Compound; Symmetry; Case; Theory; Result
TlGdSe2; R-3m, #166; -; DFT (r2SCAN); volume 29.7 Å³ per atom
TaCr2; Fd-3m; -; DFT (r2SCAN); bulk modulus 260 GPa
Ti3Ge; I4/mmm; -; DFT (r2SCAN); theoretical band gap 0.00 eV
Hf8BC3N4 (01-12) surface; R-3m, #166; -; the study of adsorption in HSE06+D4 (starting from r²SCAN's structures); "adsorption energy of H by HSE06+D4 -0.56 eV; adsorption energy of N by HSE06+D4 -0.79 eV; adsorption energy of H less that of N by HSE06+D4 0.23 eV"
MgAl2O4 spinel; Fd-3m, #227; neutral oxygen-site vacancy, O-rich; DFT (r2SCAN); defect formation energy 7.23 eV
MnTiN2; P2/c, #13; -; DFT (r2SCAN); net moment 0.00 μB per atom
Ba2ZnTeF4; Pm, #6; -; DFT (r2SCAN); volume 21.5 Å³ per atom
Hf3Sn7O20 (010) surface; Cmmm, #65; -; DFT (r2SCAN); surface energy 1.24 J/m²